compound	space group	case	theory	result
Ga₃Al₃N₅P	Pm, monoclinic	neutral point defect V_{Ga} (site 2 of 3), vs. pure elements, 24 atoms/cell	MACE-MPA-0 (machine-learned potential)	formation energy 1.70 eV
(100)-oriented Nb₃Rh₇ surface	C2/m, monoclinic	t_film = 20.6 Å	OFR2	work function Φ 4.00 eV